Crystal & Symmetry & System & Theory & Thermoelectric power for 10¹⁹ electrons/cm³ at 600 K in the DOS scattering model [μV K⁻¹] & p-type Seebeck coefficient S (10¹⁹ cm⁻³, 600 K, DOS-proportional scattering) [μV K⁻¹] \\
\hline
Sb$_{2}$Se$_{3}$ & P$\bar{3}$m1, No. 164 & temperature: 600, bands: hse06, doping: 19 & Boltzmann transport with scattering in proportion to the density of states (r²SCAN's bands fitted to HSE06's, with spin-orbit coupling) & -108 & 182 \\
ordered Cd$_{0.5}$Zn$_{0.5}$Sb$_{2}$ & P4$_{1}$, No. 76 & temperature: 600, bands: hse06, doping: 19 & Boltzmann transport with scattering in proportion to the density of states (r²SCAN's bands fitted to HSE06's, with spin-orbit coupling) & -230 & 293 \\
BiSbSe$_{3}$S & Cm, No. 8 & temperature: 600, bands: hse06, doping: 19 & Boltzmann transport with scattering in proportion to the density of states (r²SCAN's bands fitted to HSE06's, with spin-orbit coupling) & -330 & 275 \\
Ru16Ge7Si9 & R3 & temperature: 600, bands: hse06, doping: 19 & Boltzmann transport with scattering in proportion to the density of states (r²SCAN's bands fitted to HSE06's, with spin-orbit coupling) & -113 & 423 \\